Computed values

According to SCAN, orthorhombic ordered Hg0.5Cd0.5S0.75Se0.25 (Pmm2) has an E_onset (α = 10 μm⁻¹) of 2.130 eV, a R(589 nm) of 24.77 %, a real refractive index (589 nm) of 2.899, a 589 nm extinction coefficient of 0.458, a real refractive index (193 nm) of 2.000 and a 193 nm extinction coefficient of 1.600.
At the HSE06+D3 level, orthorhombic AtBr2Cl (Cmc2_1) (remark: doubtful: it relaxed to a cell whose proportions differ from the given one's by over 8%) shows an effective mass of electrons of 0.89 m_0.